When B2 HfOs is calculated with r2SCAN, the shear modulus is 131 GPa and the Young's modulus E is 332 GPa.